[r²SCAN on HSE06 geometries] ferroelectric orthorhombic hafnia, Zr replacing Hf neighboring C replacing O, charge +1, spin 1/2, on the O site with 4 Hf at a mean 2.18 Å, about C1 symmetry, nucleus: O with 3 Hf at 2.04 to 2.15 Å, 2.72 Å from the atom with the most spin (remark: the electron may be partly the host's own): e²qQ/h for ¹⁷O = 1.50 MHz, spin density integrated over the atom's Voronoi cell = 0.037 electrons
[RPBE] C diffusion along the Σ13 (431)[-111] symmetric tilt grain boundary in fcc Cu (remark: the same calculation in r2SCAN missed its lab check): interstitial C migration energy along [-111] = 0.70 eV, interstitial C migration energy along [2-57] = 0.98 eV
[DFT (r2SCAN)] zinc-blende indium(III) phosphide, N replacing P neighboring Be replacing In, charge +2, Cs symmetry, further mode above the host's phonon bands: the highest of 4, largest on a P with 4 In as neighbours: ν_harm = 359 cm-1
[DFT (r2SCAN)] a-InGaO (In:Ga = 2:1), O atom (bonded to 4 In at 2.10 to 2.27 Å), quenched structure 7, no defects (remark: such values missed their lab check; a learned potential made the glass): ¹⁷O QCC (C_Q) = 1.88 MHz, quadrupolar asymmetry = 0.65